DFT-r2SCAN gives SrRuF6 (space group P-1) a field gradient Vzz (Sr) of 3.44 ×10²¹ V/m², a field gradient's asymmetry (Sr) of 0.41, a quadrupole coupling size (Sr) of 25.4 MHz, a highest NQR line (Sr) of 4.17 MHz, a field gradient Vzz (Ru) of 22.3 ×10²¹ V/m² and a field gradient's asymmetry (Ru) of 0.05.
DFT-r2SCAN predicts that NaCe3S6 (space group Cmc2_1, orthorhombic) has a field gradient Vzz (Na) of 0.85 ×10²¹ V/m², a field gradient's asymmetry (Na) of 0.82, a quadrupole coupling size (Na) of 2.14 MHz and a highest NQR line (Na) of 1.19 MHz.